Computed values

bare TiN(100) slab, reaction [C4H7O2]* + MoO2Cl2 → Cl* + [C4H7O2]MoO2Cl* at a full inhibitor layer of butanoic acid (bound by nPrCOOH → C4H7O2* + ½ H2; 5.6 per nm²), in-plane cell area 1.78 nm² / optB88-vdW//r2SCAN+rVV10 (remark: not checked against measurements; from a constrained structure, not a true saddle; the adsorbed precursor is ionized, so this holds only at about one per cell; the constraint may raise the top) / activation energy from the adsorbed state: 1.94 eV